DFT results

Compound & Symmetry & Case & Theory & EA [eV] \\
\hline
SrLi$_2$AsH & Cmcm & (1 0 0) facet, 8.4 Å thin film & r2SCAN meta-GGA & 2.03 \\
Pb$_2$CaTe$_3$ & Immm & (0 1 0) facet, 16.0 Å thin film & r2SCAN+rVV10 & 3.32 \\